Simulation summary

revPBE run on Cd2SSe (P3m1), neutral Cd vacancy (next to 1 S and 3 Se), 32-atom cell, from the pure elements (remark: doubtful: it includes the strain energy of another functional's geometry) finished: formation energy = 2.81 eV
PBE+D3(BJ) run on Nb3S5Se (Cm, No. 8) finished: volume = 18.9 Å³/atom
PBE+D3(BJ) run on TiBr4 (C2/c), S substituting for Br (1-fold site), 6.25% S finished: net spin moment of the cell = 1 μB, largest spin moment on one atom = 0.372 μB
DFT-LDA run on BrHOPb (Pnma, No. 62) finished: calculated smallest direct gap = 3.023 eV
DFT (PBEsol) run on Li2AlInSe4 (I-4) finished: mean electron effective mass = 0.25 m_e
PET-MAD-S 1.6+D3(BJ) (machine-learned potential) run on CsRbS8Sb4 (P1, No. 1) (remark: doubtful: it relaxed to a cell whose proportions differ from the given one's by over 8%) finished: transverse speed of sound in a polycrystal = 1.609 km/s, elastic Debye temperature = 176.0 K
PET-OMAD-S (machine-learned potential) run on CdS2SeZn2 (Imm2, No. 44) finished: volume = 21.9 Å³/atom
PW91 run on germanium selenide (GeSe), 2D slab finished: ionization energy = 4.32 eV
MEAM (force field) run on iron palladium (FePd) (P-6m2, No. 187), (11-20) slab, film thickness 5.4 Å finished: surface energy = 2.03 J/m2
DFT (PBE) run on hexagonal diamond tin(0001), 3.9 Å film with H-terminated surfaces finished: ionization energy = 4.97 eV
DFT (PBEsol) run on GeLi2PbS4(100) (I-42m, No. 121), film thickness 6.5 Å finished: electron affinity = 4.27 eV
DFT (PBE) run on fergusonite YNbO4 (C2/c), (010) surface, 11.1 Å film finished: surface energy = 1.00 J/m2